Computed values

- Sn3Cu8Sc (space group No. 156), neutral Cu vacancy (site 4 of 4), cell size N_atoms = 36: HSE06 density of states within about 0.4 eV of the Fermi level 0.290 states/eV per atom
- CoMn8(100) slab (space group No. 139), 11.0 Å thick: PBEsol (remark: doubtful) calculated band gap 0.00 eV